Calculated properties

When Rb2AgSb in Cmcm is calculated with r2SCAN+D4 (remark: doubtful), the directionally averaged hole effective mass (harmonic mean) is 2.315 m0.

When AcZn2PAsN3 in Cm is calculated with EV93 (remark: doubtful), the directionally averaged hole effective mass (harmonic mean) is 0.395 m0.

We ran DFT (PBEsol) on SnGe2Se6 in C2/c and found that its directionally averaged hole effective mass (harmonic mean) is 0.369 m0, its G_H is 10.98 GPa, its aggregate Young's modulus Y (VRH) is 27.53 GPa, its ν (Hill average) is 0.253 and its aggregate compressional wave velocity V_P is 2.598 km s⁻¹.

We ran DFT (r2SCAN) on AuIrO2 in P6_3/mmc (remark: doubtful: two programs disagree under PBEsol) and found that its directionally averaged hole effective mass (harmonic mean) is 2.510 m0.

We ran DFT (r2SCAN) on Ag2TiS3 in Cmc21 and found that its directionally averaged hole effective mass (harmonic mean) is 0.711 m0, its G_H is 10.43 GPa, its aggregate Young's modulus Y (VRH) is 29.03 GPa, its ν (Hill average) is 0.391 and its aggregate compressional wave velocity V_P is 3.636 km s⁻¹.

We ran DFT (r2SCAN) on ordered Ag2S0.5Se0.5 in P4mm and found that its directionally averaged hole effective mass (harmonic mean) is 0.400 m0.

When In3Al4P4As3 in R3m is calculated with r2SCAN+SOC, the directionally averaged hole effective mass (harmonic mean) is 0.243 m0.

When ordered Cd0.125Hg0.5Zn0.375Te in P3m1 is calculated with DFT (r2SCAN) (remark: doubtful: the gap is so narrow that the bands may be inverted), the directionally averaged hole effective mass (harmonic mean) is 0.075 m0.